Simulation summary

Task: estimate the DFT (r2SCAN) result for a peroxide-type STH defect (q = +2) in a-InGaZnO (In/Ga/Zn = 1/3/2) (within a few Å of an O site at E_V, initially d(O–Ga) = 1.82 Å and d(O–Zn) = 1.91, 2.07 Å) (remark: a learned potential made the glass; not checked against measurements, and a related check on crystals missed; a single hole may be bound too weakly; one site in one model; the holes would rather be in the valence band).
Answer: effective correlation energy U 0.08 eV

Task: estimate the ωB97M-V//ωB97X-D3(BJ) result for the gas-phase conversion of GeH4 to GeH3NHNH2 via protonolysis by N2H4 with release of H2.
Answer: reaction enthalpy at 298 K 12.7 kJ/mol, Gibbs energy of reaction at 100 °C and 1 bar 17.6 kJ/mol, Gibbs energy of reaction at 200 °C and 1 bar 18.3 kJ/mol, Gibbs energy of reaction at 300 °C and 1 bar 18.6 kJ/mol and Gibbs energy of reaction at 400 °C and 1 bar 18.5 kJ/mol